Computed values

crystal & symmetry & case & theory & remark & result \\
\hline
Co_2 on the (101) surface of α-cristobalite SiO2 bearing 4.9 F atoms per nm² & - & unreacted with the surface & HSE06+D3(BJ)//r2SCAN+rVV10 & the same calculation in r2SCAN+rVV10 missed its lab check; the flat form isn't level & energy of the heaped or upright form less the flat-lying form -0.03 eV \\
α-Al2O3 & No. 167 & missing oxygen atom paired with a substitutional carbon impurity at the oxygen site, charge +1, spin 1/2, about C1 symmetry, nucleus: C with 4 Al at 1.87 to 2.08 Å, part of the defect and with the most spin & PBEsol on HSE06 geometries & - & ¹³C isotropic hyperfine parameter a_iso 38.5 MHz; anisotropic ¹³C HFC A_aniso (A∥ = A_iso + 2A_aniso) 62.0 MHz; net unpaired spin inside the atomic Voronoi polyhedron 0.713 electrons \\
LaZn5 & No. 191 & r2SCAN structure & HSE06 + Boltzmann transport with a constant mean free path & not checked against measurements & orbital MR (B ⊥ I, Bλ = 100 T nm, three-axis average) 1.8 %; orbital MR (B ⊥ I, Bλ = 1000 T nm, three-axis average) 40 %; longitudinal orbital magnetoresistance Δρ/ρ at Bℓ = 100 T nm, averaged over three axes 0.75 %; longitudinal orbital magnetoresistance Δρ/ρ at Bℓ = 1000 T nm, averaged over three axes 15 % \\
isolated neutral C–I atom pair & - & lowest electronic state found, head-on collision, by centre-of-mass energy & scalar-relativistic PBE0 & not checked against measurements & minimum interatomic separation R_min in a collision at 1000 eV 0.4369 Å; minimum interatomic separation R_min in a collision at 3000 eV 0.2761 Å \\
amorphous InGaZnO4 & - & O atom (bonded to 2 Ga and 1 Zn; 2.71 Å from the defect) at interstitial H (charge -1; as H on metal; nearest metals Ga at 1.9 Å, In at 1.9 Å, Ga at 3.2 Å, Ga at 3.2 Å and Ga at 3.4 Å) & HSE06 on r2SCAN geometries & such values missed their lab check; a learned potential made the glass; usually not the lowest form at this charge; includes a lasting rearrangement of the glass & ¹⁷O quadrupole coupling C_Q (eQV_zz/h) 5.25 MHz \\
outward diffusion of N at the Si-terminated MnP-type RhSi(011) surface & - & axes b < a < c, 1.3 N atoms/nm², from its most stable site 2.15 to 4.3 Å deep to that up to 2.15 Å deep & rev-vdW-DF2 + harmonic transition-state theory & not checked against measurements; a whole plane shifted sideways, so it may depend on the slab's size & decimal logarithm of the rate constant k in reciprocal seconds at 200 °C 2.8; decimal logarithm of the rate constant k in reciprocal seconds at 300 °C 4.6; decimal logarithm of the rate constant k in reciprocal seconds at 400 °C 5.9 \\
surface-bound CH3C(CH2)NCCH2 on silicon-terminated NiSi2(111) & - & - & optB88-vdW//rev-vdW-DF2 & the same calculation in rev-vdW-DF2 missed its lab check on binding energies & ΔG_ads (harmonic approximation, 200 °C, 10 Pa) -0.87 eV; ΔG_ads (harmonic approximation, 300 °C, 10 Pa) -0.55 eV; ΔG_ads (harmonic approximation, 400 °C, 10 Pa) -0.24 eV \\
Nb5Ge3 & No. 140 & r2SCAN structure & r²SCAN & - & ρλ along the a axis at constant λ 20.3 ×10⁻¹⁶ Ω m²; c-axis ρ₀λ figure of merit in the constant-mean-free-path approximation 26.3 ×10⁻¹⁶ Ω m²; ρλ product (constant mean free path, from the direction-averaged conductivity) 21.9 ×10⁻¹⁶ Ω m² \\
reaction SiF* → F* + Si* on Si-terminated C49-TiSi2(021) (axes a < c < b) & - & - & optB88-vdW//rev-vdW-DF2 & not checked against measurements & reaction energy E_rxn, non-interacting separate adsorbates 0.15 eV \\
surface reaction CCCCC_ads → CCC_ads + C2_ads over Ru(10-15) & - & - & rev-vdW-DF2 & this method missed its lab check & activation energy (E_a) relative to the adsorbed reactant state 0.76 eV \\
the gas-phase dissociation SiMe3(OMe) → SiMe2(OMe) + CH3 & - & - & PBE0-D3(BJ)//ωB97X-D3(BJ) & not checked against measurements & bond dissociation energy D_0 3.83 eV \\
monoclinic (P21/c) Hf0.5Zr0.5O2 with Cr on 6.25% of the cation sites and compensating vacancies on 1.56% of the O sites & - & stress-free, one quasi-random Hf15Zr15Cr2O63 cell & r2SCAN+rVV10 & - & ECN of O 3.4; average bond length of O 2.122 Å \\